When an Ti atom inserted into amorphous Si2N2O (total cell charge +1, mean over cells of the lowest-energy site) is calculated with r2SCAN (remark: this method missed its lab check; a learned potential made the glass; the guest binds to a flaw of the glass in some cells), the distance from Ti to its nearest atom is 1.82 Å.